Computed values

r2SCAN+rVV10 run on In-Gd co-doped h-BN-like AlN (4.17% In, 4.17% Gd of cation sites), constrained to be planar, fully relaxed Al₄₄In₂Gd₂N₄₈ supercell, one special quasi-random structure (remark: not checked against measurements) finished: lattice constant a = 3.339 Å, cell length c = 4.246 Å
r2SCAN+rVV10 run on Y/Ta co-doped tetragonal Hf₀.₅Zr₀.₅O₂ (P42/nmc) with 6.25% Y and 6.25% Ta on the cation sites, in-plane cell vectors of the polar phase's (001) plane scaled by -2% biaxial strain, own orientation of lowest energy, one special quasi-random Hf₁₄Zr₁₄Y₂Ta₂O₆₄ cell finished: effective coordination number around Ta = 4.5, average bond length lav of Ta = 1.936 Å
PBE0-D3(BJ) on r2SCAN+rVV10 geometries run on amorphous Ta3N5, one He atom, at one cell's lowest site, centred 2.53 Å from the nearest atom of the undisturbed glass, closest contact He to N 2.57 Å (remark: not checked against measurements; a learned potential made the glass) finished: energy of solution from the gas phase (negative if energetically favourable) = 0.27 eV
PBEsol ΔSCF on r2SCAN+rVV10 geometries run on bare, unpassivated (111) Cu₂O, Si atom (bonded to N and 3 C) of intact adsorbed SiMe3(NMe2), surface coverage 0.81 nm⁻² (remark: not checked against measurements; another termination may be more stable; the surface is metastable, as it has a lower form) finished: Si 2p3/2 core-level shift relative to Si bonded to N and 3 C in gas-phase SiMe3(NMe2) = 0.40 eV
HSE06 ΔSCF on r2SCAN+rVV10 geometries run on bare In0.5Ga0.5As(110), surface Ga atom (bonded to 3 As, and to O of the adsorbate; 0.4 Å below the adsorbate-free surface's top heavy atom) beside reacted H2O2 (split into OH (on As) and OH (on Ga)), coverage 0.69 per nm² (remark: its lab check passed, but had no case like this; the alloy is an ordered stand-in; its calibration, in a metal, may not carry over; other products may be lower) finished: Ga 2p3/2 BE (vs. E_vac of the adsorbate-free surface, one-point calibration to experiment) = 1121.35 eV
DFT-PBEsol run on α-Al₂O₃(1-102) (hydroxylated, terminal OH: 4.1 nm⁻², bridging OH: 4.1 nm⁻²), band of the O-H stretch of hydrogen-bonded OH bonded to three Al (the 3rd highest in wavenumber of 3 such; one mode per cell) at the reacting site after the step O-H* + SiMe3(NMe2) → O-SiMe3* + HNMe2, slab model with a cell area of 1.2 nm² (remark: not checked against measurements; the product may have lower forms) finished: IR intensity per cell with the field normal to the surface = 150 km/mol
rev-vdW-DF2 on r2SCAN+rVV10 geometries run on Zn₂SiO₄ (amorphous), reaction Si-O + H2 → Si-H + H-O of one molecule with one Si-O bond, one scissile bond (1.62 Å, chosen for a low TS), attacked Si center bound to 4 O, leaving-group O to 1 Si and 2 Zn at 120° and 141° to the scissile bond (remark: not checked against measurements; a learned potential made the glass; the search is unsure in glasses with a metal) finished: pre-reactive complex energy relative to the separated reactants (free molecule and empty glass) = 0.59 eV
LAK on r2SCAN geometries run on amorphous In-Ga-Zn-O (In:Ga:Zn = 1:1:2), O atom (bonded to 2 Ga and 1 Zn; 2.85 Å from the defect) (the lower in coupling of 2 such) at interstitial H (charge -1; as a hydroxyl; nearest metals Zn at 2.5 Å, Ga at 2.5 Å, Zn at 2.6 Å, Ga at 2.7 Å and Zn at 2.8 Å) (remark: such values missed their lab check; a learned potential made the glass; metals trap two of the electrons, and in HSE06 such forms are almost never as stable as charge +1; includes a lasting rearrangement of the glass) finished: NQCC C_Q for ¹⁷O = 5.09 MHz